First-principles data

Task: estimate the PBEsol result for a (100) film of YScGa (about 8 Å thick (on the ordered crystal's own axes)).
Answer: vacuum work function 3.92 eV

Task: estimate the HSE06 result for the (10-10) surface of KSrBi [P63/mmc] (5.1 Å film) (remark: doubtful: it includes the strain energy of another functional's geometry).
Answer: specific surface energy 0.76 J m⁻²

Task: estimate the PBEsol result for Zr substituting for Ti in Ti2Si3 [P63/mmc] (1 in 16).
Answer: substitutional energy -0.18 eV

Task: estimate the r2SCAN+rVV10 result for the Cl_Br defect (site 1 of 3) in monoclinic MoBr₄ (molybdenum tetrabromide) [C2/m, no. 12] (on 1 of 24 sublattice sites).
Answer: theoretical gap between the highest occupied and lowest unoccupied levels 0.000 eV

Q: What does r2SCAN give for a (11-20) slab of trigonal PdNi₅ [P-3m1, no. 164] (t_film = 7.6 Å)?
A: The net spin moment is 0.67 μB per atom.

Q: What does HSE06 give for monoclinic SrBeF₄ (strontium fluoroberyllate) [P2₁/c, no. 14]?
A: The theoretical maximum gap around the Fermi energy is 9.890 eV and the theoretical gap between the highest occupied and lowest unoccupied levels is 9.890 eV.

Task: estimate the PBEsol result for the Bi_Y defect in tetragonal YB₄ (yttrium tetraboride) [P4/mbm, no. 127] (on 1 of 8 sublattice sites).
Answer: average DOS within approximately ±0.4 eV of the Fermi level 0.114 states/eV per atom

Q: What does r2SCAN+D3(BJ) give for a sheet of InSb2Te4 [R-3m] (1 layer)?
A: The mean nearest-neighbour (NN) spacing is 3.027 Å, the distance between the outermost atomic planes is 11.00 Å and the lattice parameter along the a axis is 4.287 Å.

Task: estimate the r2SCAN result for a (11-20) slab of rhombohedral ordered MgSe₀.₅Te₀.₅ [R3m, no. 160] (t_film = 19.7 Å).
Answer: ionisation energy 5.95 eV

Q: What does HSE06 give for the Si_Sb defect (site 3 of 3) in orthorhombic In₂Ga₂PSb₃ [Pmm2, no. 25] (on 1 of 12 sublattice sites)?
A: The theoretical maximum gap around the Fermi energy is 0.425 eV and the theoretical gap between the highest occupied and lowest unoccupied levels is 0.000 eV.

Q: What does r2SCAN give for the Ti_V defect (site 2 of 2) in tetragonal V₃Mo₅ [P4/mmm, no. 123] (doped with 16.7% titanium)?
A: The average DOS within approximately ±0.4 eV of the Fermi level is 0.678 states/eV per atom.

Task: estimate the r2SCAN+rVV10 result for Sb substituting for V in MoVTe4 [P-3m1] (1 in 6).
Answer: lattice parameter along the a axis 3.611 Å, ⟨dNN⟩ (dopant site, 6-fold coordination) 2.977 Å and volume change per atom 2.225 %

Q: What does MS-PBEl give for tetragonal ordered In₀.₅Al₀.₅Ag₃ [P4/mmm, no. 123] (remark: doubtful)?
A: The refractive index at a wavelength of 589 nm is 1.138.

Q: What does PBEsol give for a neutral Mo vacancy in CuMoO4 [Cmcm] (36-atom cell, from the pure elements) (remark: doubtful: the cell isn't fully relaxed)?
A: The energy of formation is 9.36 eV.

Task: estimate the vdW-DF2 result for the (11-20) surface of YMn2Si [R3m] (11.5 Å film) (remark: doubtful: it includes the strain energy of another functional's geometry).
Answer: specific surface energy 1.55 J m⁻²

Q: What does rMS-RPBEl give for the Ga_Ge defect (next to 6 Pd and 3 Pt) in trigonal PdPtGe [P31m, no. 157] (on 1 of 9 sublattice sites) (remark: doubtful: it includes the strain energy of another functional's geometry)?
A: The substitutional energy is -0.12 eV.